[SevenNet-0 (machine-learned potential)] CaAu₅Ga₂ (Immm, no. 71): energy of formation = -0.43 eV per atom